| formula | space group | system | functional | remark | result |
|---|---|---|---|---|---|
| gas-phase dissociation SiH3(nPr)⁺ → SiH2(nPr) + H⁺ | - | - | ωB97M-V//ωB97X-D3(BJ) | not checked against measurements | dissociation energy at 0 K 7.78 eV |
| gas-phase reaction Ba(NEtMe)2 → Ba(NEtMe) + NEtMe | - | - | ωB97M-V//PBE0-D3(BJ) | not checked against measurements | DH_298 (bond dissociation enthalpy) 267.9 kJ mol⁻¹; ΔG_rxn at 298 K and 1 bar 214 kJ mol⁻¹; ΔG_rxn at 500 K and 1 bar 174 kJ mol⁻¹; ΔG_rxn at 700 K and 1 bar 136 kJ mol⁻¹ |
| amorphous InGaZnO4 (cooled at 270 K/ps) | - | Zn atom (with a share of the trapped electrons; neighbours O at 1.93, 1.95 and 2.01 Å; nearest metal Zn at 2.62 Å; 4.1 Å from the defect) at interstitial H (charge -1; as a hydroxyl; nearest metals Zn at 2.5 Å, Ga at 2.6 Å, Zn at 2.6 Å, Ga at 2.8 Å and In at 2.8 Å) | HSE06 on r2SCAN geometries | such values missed their lab check; a learned potential made the glass; it may ionize in a larger cell; metals trap two of the electrons, and in HSE06 such forms are almost never as stable as charge +1 | C_Q(⁶⁷Zn) 20.4 MHz; EFG tensor asymmetry 0.26 |
| amorphous phase of Hf2Si2O5N2 | - | reaction Hf-N + NH3 → Hf-NH2 + H-N of one molecule with one Hf-N bond, at one 2.38 Å bond picked as typical, with the attacked Hf bonded to 4 O and 2 N, and the leaving N to 2 Si and 2 Hf at angles of 94°, 96° and 141° to the bond | r2SCAN+rVV10 | not checked against measurements; a learned potential made the glass; the search is unsure in glasses with a metal | initial-state energy (molecule next to the bond) referenced to the free gas and the bare glass -0.03 eV |
| wurtzite GaN | P63mc | interstitial Pt, net spin 0 μB at charge +2 and 1 μB at charge +1 | HISS | - | mass-weighted displacement ΔQ between charge states +2 and +1 6.68 amu^½ Å; maximum atomic displacement between charge states +2 and +1 0.36 Å |
| a-In-Zn-O (cation ratio In:Zn = 1:2) | - | O atom (bonded to 2 In and 2 Zn; 2.87 Å from the defect) at an O vacancy holding one H (charge +1; as H on metal; the missing O was bonded to 1 In and 2 Zn; nearest metals Zn at 1.9 Å, In at 2.0 Å, Zn at 2.0 Å, In at 3.2 Å and Zn at 3.3 Å) | HSE06 on r2SCAN geometries | such values missed their lab check; a learned potential made the glass; the sign means little, as η is near 1 | NQCC C_Q for ¹⁷O -3.55 MHz |
| gas-phase reaction RhCp(C2H4)(CO) → RhCp(C2H4) + CO | - | - | ωB97M-V//PBE0-D3(BJ) | not checked against measurements | DH_298 (bond dissociation enthalpy) 189.0 kJ mol⁻¹; ΔG_rxn at 298 K and 1 bar 143 kJ mol⁻¹; ΔG_rxn at 500 K and 1 bar 112 kJ mol⁻¹; ΔG_rxn at 700 K and 1 bar 80 kJ mol⁻¹ |
| rutile GeO2 | P42/mnm | Y on Ge's site, charge -1, no free-carrier scattering, 1e20 defects/cm³, averaged over directions | r2SCAN + T-matrix and Boltzmann transport | this method missed its lab check on dopants that give free carriers; the defect's scattering is probably a little low; rough, as an atom is too loosely held to be harmonic | phonon thermal conductivity k_ph at 300 K for a Casimir length of 20 nm 12.7 W m-1 K-1; phonon thermal conductivity k_ph at 300 K for a Casimir length of 100 nm 21.6 W m-1 K-1; phonon thermal conductivity k_ph at 300 K for a Casimir length of 1000 nm 32.4 W m-1 K-1 |
| organosilicate glass (SiCOH) with 25% of its bridges as Si-CH2-Si (Si32C16O48H32 model) | - | reaction Si-C + NH3 → Si-NH2 + H-C of one molecule with one Si-C bond, at one 1.85 Å bond picked as typical, with the attacked Si bonded to 2 O and 2 C, and the leaving C to 2 H and 2 Si at angles of 110°, 110° and 111° to the bond, in the product | r2SCAN+rVV10 | the glass is a bond-switching model | Si–C distance for the scissile bond (attacked to departing atom) 3.58 Å; d(Si–N) between the attacked atom and the N from the molecule 1.70 Å; N–H distance (N from the molecule, H the transferred atom) 2.33 Å; interatomic distance between the departing C and the migrating H 1.08 Å |
| a-In-Ga-O (cation ratio In:Ga = 2:1) | - | O atom (bonded to 1 In and 2 Ga; 3.76 Å from the defect) at interstitial H (charge -1; as a hydroxyl; nearest metals Ga at 2.4 Å, In at 2.6 Å, In at 2.6 Å, Ga at 2.8 Å and In at 2.9 Å) | DFT-r2SCAN | such values missed their lab check; a learned potential made the glass; metals trap two of the electrons, and in HSE06 such forms are almost never as stable as charge +1 | NQCC C_Q for ¹⁷O 5.41 MHz; EFG tensor asymmetry 0.17 |
| beta-Si3N4 | P63/m | Al substituting for Si next to C substituting for Si, charge -1, Cs symmetry, local vibrational mode: the highest of 2, in a phonon gap | DFT-r2SCAN | its lab check passed, but had no case like this | harmonic frequency ω 804 1/cm; harmonic vibrational wavenumber after ¹²C → ¹³C isotopic substitution of the defect's C 798 1/cm |
| 3-monolayer-thick InSe film stacked AbbA/BccB/CaaC from bottom to top | - | sites lettered from the bottom, anions in capitals, in an applied vertical field D/ε0, positive upward, atoms held fixed, steps are vacuum above minus below, without the applied field's own drop | DFT (LDA) | not checked against measurements | potential step ΔV under a vertical field of -2 V/nm -4407.4 mV; potential step ΔV under a vertical field of -1 V/nm -2215.7 mV; potential step ΔV under a vertical field of -0.4 V/nm -901.2 mV; potential step ΔV under a vertical field of 0 V/nm -25.0 mV; potential step ΔV under a vertical field of 0.4 V/nm 851.2 mV; potential step ΔV under a vertical field of 1 V/nm 2165.6 mV |
| electron-impact dissociative attachment of SiF2BrI gas forming SiF2I and Br⁻ | - | - | B2GP-PLYP-D3(BJ)//ωB97X-D3(BJ) | not checked against measurements | 0 K thermochemical threshold energy 0.72 eV |
| reaction Al(CH3CH(CH2)CH3)2(N(CH3)2)* → Al(CH3CH(CH2)CH3)(N(CH3)2)* + CH3CH(CH2)CH3* on Al-terminated γ-TiAl(110) | - | - | harmonic transition-state theory on optB88-vdW//rev-vdW-DF2 | the same calculation in rev-vdW-DF2 missed its lab check on barriers | log10 of the rate constant of the forward reaction in s⁻¹ at 200 °C 11.5; log10 of the rate constant of the forward reaction in s⁻¹ at 300 °C 11.7; log10 of the rate constant of the forward reaction in s⁻¹ at 400 °C 11.8; log10 k_b (s⁻¹ per site, unit coverages) at 300 °C 8.0; log10 of the reaction probability per gas-surface collision at 300 °C 0.0 |
| amorphous mixed oxide of indium, gallium and zinc in the atomic proportions 1:1:2 | - | O atom (bonded to 2 In and 1 Zn; 3.23 Å from the defect) at an O vacancy holding one H (charge +1; as H on metal; the missing O was bonded to 1 In and 2 Zn; nearest metals Zn at 1.8 Å, Zn at 1.9 Å, In at 2.8 Å, Zn at 2.8 Å and Zn at 3.3 Å) | DFT-r2SCAN | such values missed their lab check; a learned potential made the glass | NQCC C_Q for ¹⁷O 4.67 MHz; EFG tensor asymmetry 0.51 |
| gas-phase reaction ZrCpCl3 → ZrCl3 + Cp | - | - | optB88-vdW//PBE0-D3(BJ) | not checked against measurements | reaction enthalpy at 298 K 398.4 kJ mol⁻¹ |
| layered hexagonal (held flat) AlN with La on 25% of the cation sites | - | stress-free, one quasi-random Al36La12N48 cell | r2SCAN+rVV10 | not checked against measurements | ΔE relative to wurtzite 319.5 meV per formula unit |
| bare (111)-oriented copper surface | - | ordered monolayer of the thiol C6H6S (R-SH → RS* + ½ H2, R = phenyl) | rev-vdW-DF2 | not checked against measurements; without the metal adatoms that real thiolates bind; a small difference, which magnifies errors | ΔE per added molecule (3.64 → 4.55 molecules/nm², ΔE < 0 favorable) -1.1 eV; ΔE per added molecule (4.55 → 5.21 molecules/nm², ΔE < 0 favorable) 0.4 eV |
| P63mc phase of GaN incorporating 2.7×10²¹ Be atoms per cm³ in place of 6.25% of its Ga atoms | - | periodic array of neutral dopants, at the undoped r2SCAN lattice, no spin-orbit coupling | TASK on r2SCAN geometries | not checked against measurements | rms hole–defect scattering matrix element of the dopant multiplied by supercell volume Ω, for q = 0.61 Å⁻¹ at 0.17 eV from the valence band maximum 21 eV Å³ |
| orthorhombic Pca2₁ HfO2 | - | (001) film at -3% biaxial strain, uniform polarization reversal with oxygen crossing the cation planes, through Pbcm | DFT-r2SCAN | the same calculation in r2SCAN+rVV10 missed its lab check; real films switch at far lower fields | E_c,int from the path's maximum slope, forward direction 17.8 MV/cm; E_c (intrinsic, max. path slope, backward) 17.9 MV/cm |
| the gas-phase reaction Ga(Me-amd)3 + H2O → Ga(OH)(Me-amd)2 + HMe-amd | - | Me-amd: N,N'-dimethylacetamidinato | ωB97M(2)//PBE0-D3(BJ) | not checked against measurements | reaction enthalpy at 298 K 2.4 kJ mol⁻¹ |
| amorphous In-Ga-Zn oxide (In:Ga:Zn = 2:1:1) | - | O atom (neighbours Ga at 1.83 Å (which has 4 O), Zn at 1.92 Å (4 O), Zn at 1.98 Å (3 O); 2.83 Å from the defect) at interstitial H (charge -1; as H on metal; nearest metals Zn at 1.6 Å, In at 2.0 Å, In at 2.4 Å, Zn at 2.8 Å and Ga at 3.7 Å) | LAK ΔSCF on r2SCAN geometries | not checked against measurements; a learned potential made the glass; usually not the lowest form at this charge; includes a lasting rearrangement of the glass; without the cell's charged background, about 0.2 eV higher per unit of positive charge | O 1s binding energy relative to the average for oxygen in the defect-free film -0.36 eV |
| model SiOCH: methylated a-SiO2, 2.8 Si-CH3 nm⁻², 1.4 OH nm⁻² | - | H2O adsorbed on a full inhibitor layer of butylphosphonic acid (bound by BuPO3H2 + OH* → PC4H10O3* + H2O; 0.7 per nm²), 1.45 nm² cell, gas at 10 Pa | transition-state theory on r2SCAN+rVV10 | this method missed its lab check on layers' densities and losses; one patch of a glass that a learned potential made; the slab may have a lower form | common logarithm of the fraction of sites occupied by the intact molecule at equilibrium at 250 °C, disregarding reactions -6.7 |
| reaction WO2Cl2(g) + 5 SiH3N(CH3)2(g) → WSi2(s) + 5 CH3NCH2(g) + SiCl2(g) + 2 SiO(g) + 10 H2(g) | - | - | ωB97M(2) with measured sublimation enthalpies and rev-vdW-DF2's formation energy of the solid | the same calculation in ωB97M-V missed its lab check | ΔH_298K for the reaction 8.95 eV |